formula & symmetry & case & method & remark & result \\
\hline
β-Si$_3$N$_4$ & - & C at the Si position neighboring Al at the Si position (C$_\text{Si}$–Al$_\text{Si}$), N↑ − N↓ equivalent to 2 μB at q = +1 and 1 μB at q = 0 & r2SCAN & the same atoms are lower as another defect; one charge would lose its carrier to a band; from an extrapolated curve; such values missed their lab check & relaxation energy (charge +1, from the geometry of charge 0) 0.61 eV; Huang Rhys factor (charge +1, from the geometry of charge 0) 11 \\
ZrC & Fm-3m & In on Zr's site & optB86b-vdW on r²SCAN geometries & not checked against measurements & solution energy (against bulk In and bulk Zr) 6.09 eV \\
the reaction SiH2I2* → SiHI2* + H* on Si-terminated IrSi(011) (axes b < a < c) precovered with 4.4 PF3 per nm² & - & 1.57 nm² cell & rev-vdW-DF2 & not checked against measurements; an adsorbed state may be short-lived & reaction energy (each species adsorbed separately) 0.01 eV \\
α-cristobalite SiO$_2$(101) slab bearing 4.9 single silanols (≡Si-OH) per square nanometer of surface & - & band of the antisymmetric C-H stretch of CH3 bonded to C (the lower in wavenumber of 2 such; one mode per cell) at the reacting site after the step O-MoCl4* + BEt3 → O-MoEtCl3* + BEt2Cl (earlier: MoCl5 binds at O-H and loses Cl as HCl), 1.6 nm² per periodic cell & PBEsol & such values missed their lab check in r2SCAN+rVV10; the product may have lower forms & harmonic wavenumber 2969 cm-1 \\
bare hexagonal La2O3(0001) & - & ordered monolayer of the phosphonic acid C10H6F17O3P (R-PO(OH)2 → RPO3H* + H*, R = 1H,1H,2H,2H-perfluorodecyl, H* on a surface anion), 2.49 molecules per nm², 1 per cell & optB88-vdW on rev-vdW-DF2 geometries & this kind of calculation missed its lab check; such changes were mostly too negative; protons moved, so the layer isn't quite the equation's product; includes a rearrangement of the surface & change in work function on coating (the step in the vacuum level, with no band bending) -0.30 eV \\
bare, unpassivated (0001) surface of the α polymorph of Al$_2$O$_3$ & - & Br atom (bonded to Ti, and to Al of the surface; Br-Ti 2.63 Å, Br-surface Al 2.41 Å) of intact adsorbed TiBr4, adsorbate coverage of 0.73 per nm² & PBEsol ΔSCF on r²SCAN+rVV10 geometries & not checked against measurements; partly dissociated, with a bond stretched by over 18% & core-level Br 3d5/2 binding-energy shift (relative to Br bonded to Ti in gaseous TiBr4) -1.13 eV \\
thermal ALD of CuAl2 on Al/Cu-terminated θ-CuAl2(101) from Cu(P(CH3)3)(acac), then AlI3, then H2 & - & doses: 10 Pa for 2 s then 100 Pa for 10 s then 100 Pa for 10 s, with 5 s purges, acac: acetylacetonate & a mean-field microkinetic model on RPBE//rev-vdW-DF2 (worse than guessing on published processes) & this model missed its lab check; growth from the precursor alone may be false; the precursor already loosens a ligand as it lands; the model has no sink for the precursor's carbon, so any that stays limits growth; saturation is unsure, as dense layers rebuild the surface; no growth of CuAl2, with solid C favoured; that may be false, as this functional puts deposition too far uphill; not yet steady & net Al growth per cycle (200 °C) -0.0091 atoms/nm²; net Cu growth per cycle (200 °C) 0.00 atoms/nm² \\
vapor-phase ligand metathesis of RuCl4 with Al(C2H5)3 giving Ru(C2H5)Cl3 and Al(C2H5)2Cl & - & - & CCSD(T)//ωB97X-D3(BJ) & not checked against measurements; a ground state's spin is unsure & reaction enthalpy at 298 K -169.2 kJ/mol \\
additional H atom in a-Ru$_{70}$Ta$_{30}$ & - & in one cell, at the most stable site, with nearby atoms Ru 1.87, Ru 2.07, Ru 2.08, Ru 2.09, Ta 2.23, Ta 2.68 Å away & r2SCAN & a learned potential made the glass & vibrational frequency of H in the fixed host (lowest of three modes) 392 cm⁻¹; vibrational frequency of H in the fixed host (middle of three modes) 664 cm⁻¹; vibrational frequency of H in the fixed host (highest of three modes) 815 cm⁻¹ \\
TiSi & Pnma, #62 & Pt at the Ti position (Pt$_\text{Ti}$), chemical potentials bounded by the elemental phases or spontaneous vacancy formation, competing compounds not considered & r2SCAN & not checked against measurements & solution energy (Ti-rich, Pt from bulk Pt) 2.00 eV; solution energy (Si-rich, Pt from bulk Pt) 0.39 eV \\
monoclinic ZrO$_2$ & P2$_1$/c, #14 & N at the O position neighboring Cl at the O position (N$_\text{O}$–Cl$_\text{O}$), charge +3, spin 1/2, on the O site with 3 Zr at a mean 2.09 Å and the O site with 3 Zr at a mean 2.09 Å, about C1 symmetry, nucleus: Zr with 7 O at 2.07 to 2.29 Å, 3.02 Å from the atom with the most spin & r²SCAN on HSE06 geometries & the isotropic part lacks core polarization; in a test radical the isotropic part was over 25% off the all-electron value & axial ⁹¹Zr hyperfine coupling b (A∥ = a + 2b) -1.78 MHz \\
4H-SiC & - & Rh interstitial (Rh$_\text{i}$), 4H polytype, charge 0, spin 1/2, about C1 symmetry, nucleus: Si with 4 C at 1.85 to 2.01 Å and 1 Rh at 2.30 Å, 1.93 Å from the atom with the most spin & DD-PBE0 on HSE06 geometries & - & net spin on the atom (in its Voronoi cell) 0.000 electrons \\